DD-r²SCANH with spin-orbit coupling run on SrC4O4 (I-4m2, no. 119) finished: minimum direct energy gap less the fundamental gap with the dielectric-dependent hybrid DD-r²SCANH = 0.00 eV
DD-r²SCANH with spin-orbit coupling run on YSc2Se3Cl3 (Pmmn, no. 59) finished: minimum direct energy gap less the fundamental gap with the dielectric-dependent hybrid DD-r²SCANH = 0.09 eV
DD-r²SCANH with spin-orbit coupling run on RbAuF6 (R-3, no. 148) finished: minimum direct energy gap less the fundamental gap with the dielectric-dependent hybrid DD-r²SCANH = 0.02 eV
DD-r²SCANH with spin-orbit coupling run on Cs2SiAsP (P-1, no. 2) finished: minimum direct energy gap less the fundamental gap with the dielectric-dependent hybrid DD-r²SCANH = 0.38 eV